DFT results

[r²SCAN] MoWO4, 2D slab: E_vac − E_VBM = 6.7 eV